Computed values

Within HSE06, the (001) surface of iron carbide Fe5C2 [C2/c, #15] (thickness t = 12.2 Å) is found to have a total magnetic moment per atom of 1.76 μB per atom. Within r2SCAN, intermetallic CrPt5 [P4/mmm, #123] is found to have a lattice constant a of 2.768 angstrom, a c-axis length of 11.75 angstrom, a mass per unit volume of 18.94 g/cm3, an average nearest-neighbor distance of 2.716 angstrom and a minimum atomic pair distance r_min of 2.664 angstrom. The (11-20) surface of In2GaNSb2 [P3m1, #156] (thickness t = 10.3 Å) was studied in r2SCAN+D3(BJ)+SOC, where its conduction band minimum below the vacuum level equals 4.43 eV. Within TASK, the (10-10) surface of ScPdGa [P-62m] (6.3 Å film) is found to have a work function φ of 3.16 eV. Within r2SCAN, a Va_{Hf}^0 center in hafnium palladium silicide HfPd2Si2 [I4/mmm, #139] (simulation box of 25 atoms) is found to have an average displacement of first-nearest-neighbor atoms away from the defect site of 0.006 angstrom and a largest atomic shift in the host crystal of 0.068 angstrom. Within HSE06, ordered In0.25Al0.25Ga0.5P0.75Sb0.25 [Pm, #6] is found to have a ΔEf of -0.38 eV atom⁻¹. A two-dimensional structure of SnGeS3 [P2_1/c, #14] (1-layer-thick film) was studied in LDA, where its cleavage energy Ecl equals 0.33 J/m2. PtPdSe3S [Cm, #8] was studied in TPSS (remark: doubtful: it includes the strain energy of another functional's geometry), where its formation energy referenced to the C2/m phases of PtPdS4 and PtPdSe4 equals 2.301 meV atom⁻¹.